{"compound": "MgCdPt₂In₂", "space_group": "P4̄m2, tetragonal", "method": "HSEsol", "incompressibility [GPa]": 101}